DFT results

- N1 Ni8 [Fm-3m], under uniaxial strain of +1.5% in the [001] direction: rMS-RPBEl total magnetic moment per atom 0.4 Bohr magnetons per atom
- Co1 Cu1 [Pm-3m]: r2SCAN meta-GGA total magnetic moment per atom 0.9 Bohr magnetons per atom
- Fe2 O9 Ru1 Sr3 [P4/mmm]: DFT (PBEsol) total magnetic moment per atom 0.5 Bohr magnetons per atom
- Mn5 Ti4 W1 [P4/mmm]: r2SCAN meta-GGA (remark: doubtful) total magnetic moment per atom 0.3 Bohr magnetons per atom
- Fe8 Mn1 Ni3 [Pmmm], at 10 GPa: PBEsol+SOC total magnetic moment per atom 2.1 Bohr magnetons per atom
- UGeS [I4/mmm]: HSE06 hybrid DFT total magnetic moment per atom 0.7 Bohr magnetons per atom
- HoFe3B2 [P6/mmm]: DFT (PBEsol) (remark: doubtful: a reported test of magnetic order or of stability may not show what is said of it) total magnetic moment per atom 1.1 Bohr magnetons per atom
- Sc3FeN [Pm-3m]: LDA+SOC total magnetic moment per atom 0.2 Bohr magnetons per atom